Computed values

Sb2O3 (space group C2/m) by HSE06+D3 → lowest photon energy hν with α ≥ 10 μm⁻¹ 3.310 eV, reflectivity at 589 nm 17.84 %, 589 nm refractive index 2.462, extinction coefficient at 589 nm 0.000, 193 nm refractive index 2.058, extinction coefficient at 193 nm 1.617; vs experiment: Sb2O3 (senarmontite): refractive index 2.087 (at 589 nm, natural mineral)
fergusonite lutetium niobate by r²SCAN → lowest photon energy hν with α ≥ 10 μm⁻¹ 4.556 eV, reflectivity at 589 nm 15.31 %, 589 nm refractive index 2.285, extinction coefficient at 589 nm 0.000, 193 nm refractive index 2.426, extinction coefficient at 193 nm 0.891
CsK2TlCl4 (space group No. 10), (010)-plane biaxial strain: +1.5%, cell clamped out of plane by HSE → lowest photon energy hν with α ≥ 10 μm⁻¹ 5.319 eV, reflectivity at 589 nm 6.593 %, 589 nm refractive index 1.691, extinction coefficient at 589 nm 0.000, 193 nm refractive index 1.965, extinction coefficient at 193 nm 0.875
Ca2Li2STeF2 (space group No. 99) by r2SCAN+rVV10 → lowest photon energy hν with α ≥ 10 μm⁻¹ 4.071 eV, reflectivity at 589 nm 14.60 %, 589 nm refractive index 2.236, extinction coefficient at 589 nm 0.000, 193 nm refractive index 2.123, extinction coefficient at 193 nm 1.447
Na2Li2TiS2O2 (space group No. 12) by HSE → lowest photon energy hν with α ≥ 10 μm⁻¹ 2.812 eV, reflectivity at 589 nm 21.45 %, 589 nm refractive index 2.691, extinction coefficient at 589 nm 0.281, 193 nm refractive index 2.143, extinction coefficient at 193 nm 0.973
ordered MgTiIrIn0.5Al0.5 (space group No. 115), +0.5% (001) biaxial strain by evGW0@r2SCAN → lowest photon energy hν with α ≥ 10 μm⁻¹ 1.746 eV, reflectivity at 589 nm 55.71 %, 589 nm refractive index 6.202, extinction coefficient at 589 nm 2.035, 193 nm refractive index 1.498, extinction coefficient at 193 nm 2.468
Zn3Al2S5Se (space group No. 146), +2% (0001) biaxial strain by revPBE0 → lowest photon energy hν with α ≥ 10 μm⁻¹ 4.988 eV, reflectivity at 589 nm 14.31 %, 589 nm refractive index 2.217, extinction coefficient at 589 nm 0.000, 193 nm refractive index 3.294, extinction coefficient at 193 nm 0.913
silicon carbide (space group No. 156), under +1.5% shear between [11-20] and [0001] by HSE → lowest photon energy hν with α ≥ 10 μm⁻¹ 5.714 eV, reflectivity at 589 nm 18.42 %, 589 nm refractive index 2.504, extinction coefficient at 589 nm 0.000, 193 nm refractive index 3.617, extinction coefficient at 193 nm 0.528; vs experiment: unstrained SiC (trigonal): refractive index 2.654 (293 K)
Pb2ZrSnO6 (space group No. 123) by evGW@r2SCAN → lowest photon energy hν with α ≥ 10 μm⁻¹ 4.150 eV, reflectivity at 589 nm 17.98 %, 589 nm refractive index 2.473, extinction coefficient at 589 nm 0.000, 193 nm refractive index 2.871, extinction coefficient at 193 nm 1.756
RbMgBiCl6 (space group No. 149), at 1.5 gigapascals by r²SCAN → lowest photon energy hν with α ≥ 10 μm⁻¹ 4.549 eV, reflectivity at 589 nm 9.788 %, 589 nm refractive index 1.911, extinction coefficient at 589 nm 0.000, 193 nm refractive index 1.246, extinction coefficient at 193 nm 1.226
CsRb2Au3Sb2 (space group No. 166), keeping the CsK2Au3Sb2 lattice by GGA-PBEsol → lowest photon energy hν with α ≥ 10 μm⁻¹ 1.503 eV, reflectivity at 589 nm 43.78 %, 589 nm refractive index 3.702, extinction coefficient at 589 nm 2.056, 193 nm refractive index 1.277, extinction coefficient at 193 nm 1.379
KOsF6 (space group R-3) by SOGGA → lowest photon energy hν with α ≥ 10 μm⁻¹ 4.165 eV, reflectivity at 589 nm 7.664 %, 589 nm refractive index 1.766, extinction coefficient at 589 nm 0.000, 193 nm refractive index 1.489, extinction coefficient at 193 nm 0.004
Na2HI (space group P4/mmm) by MS0 → lowest photon energy hν with α ≥ 10 μm⁻¹ 4.200 eV, reflectivity at 589 nm 8.359 %, 589 nm refractive index 1.813, extinction coefficient at 589 nm 0.000, 193 nm refractive index 1.842, extinction coefficient at 193 nm 0.623
post-perovskite magnesium metagermanate (space group No. 63), +2% (100) biaxial strain by optB86b-vdW → lowest photon energy hν with α ≥ 10 μm⁻¹ 4.404 eV, reflectivity at 589 nm 12.01 %, 589 nm refractive index 2.061, extinction coefficient at 589 nm 0.000, 193 nm refractive index 2.312, extinction coefficient at 193 nm 0.401; vs experiment: unstrained MgGeO3 (phase not stated): refractive index 1.759 (at 589 nm, greatest principal value)
CsAgCdTe2 (space group No. 119) by mTASK → lowest photon energy hν with α ≥ 10 μm⁻¹ 3.561 eV, reflectivity at 589 nm 17.29 %, 589 nm refractive index 2.423, extinction coefficient at 589 nm 0.001, 193 nm refractive index 2.385, extinction coefficient at 193 nm 1.867
BeCu2GeS4 (space group No. 82), -1% (001) biaxial strain by HSE12s → lowest photon energy hν with α ≥ 10 μm⁻¹ 3.227 eV, reflectivity at 589 nm 21.73 %, 589 nm refractive index 2.747, extinction coefficient at 589 nm 0.000, 193 nm refractive index 2.837, extinction coefficient at 193 nm 1.085